First-principles data

With HSE06+D3(BJ), we obtain for C6Cl4S4 (P21/c) (remark: without LO-TO splitting) a highest zone-center phonon frequency of 1649 cm-1. Calculations on LuCu2O4 (I41/a) (+2% uniaxial strain along [001], other dimensions held) with PBEsol+DMFT yield a largest lasting moment of a d shell in the paramagnet of 0.327 μB, a largest instantaneous moment of a d shell of 0.864 μB and a mass enhancement of the quasiparticles of 2.070. With DFT-PBEsol, we obtain for hexagonal Mn₅Co (P6̄2m) ([0001]–[112̄0] shear strain: +4.5%) a calculated band gap of 0.00 eV. Calculations on hexagonal TaSiSe₂ (P6₃/mmc) with SevenNet-l3i5 (machine-learned potential) (remark: without LO-TO splitting) yield a highest zone-center phonon frequency of 310 cm-1. With DFT-HSE06, we obtain for MnCo2Bi3S6 (C2/m) a calculated band gap of 0.00 eV. With MACE-MPA-0 (machine-learned potential), we obtain for Mo2NiAs (P21/m) a shear modulus (Hill average) of 32.35 GPa, a Young's modulus (Hill average) of 92.20 GPa, a Poisson's ratio (Hill average) of 0.425, a longitudinal speed of sound in a polycrystal of 5.060 km/s, a transverse speed of sound in a polycrystal of 1.826 km/s and an elastic Debye temperature of 256.6 K. With DFT-PBEsol, we obtain for tetragonal Li₃Mg (I4/mmm) a formation energy of -0.03 eV/atom. Calculations on orthorhombic copper antimony ditelluride (Cmmm) with WC yield a volume of 24.7 Å³/atom.